Computed values

When a surface Ta atom (bonded to 5 N, and to C of the adsorbate; 0.6 Å below the adsorbate-free surface's top heavy atom; one of 2 alike) beside intact adsorbed hexafluoroacetylacetone (enol) on uncovered, distorted (100) face of TaN in its cubic phase (surface coverage 0.65 nm⁻²) is calculated with RPBE ΔSCF on r2SCAN+rVV10 geometries (remark: its lab check passed, but had no case like this; the thin slab distorts; the surface is metastable, as it has a lower form; the slab is probably too thin, so it may be 0.4 eV off; its calibration, in a metal, may not carry over), the Ta 4f7/2 binding energy (referenced to the Fermi level, calibrated to one measured line) is 23.66 eV.